DFT results

K2HfSe3 (space group C2/m) by r²SCAN+rVV10 => nearest neighbours (Hf–Se) 2.70 Å, nearest neighbours (K–Se) 3.08 Å
GdSI (space group Pmmn) by hybrid DFT (HSE06) => theoretical band gap 3.5 eV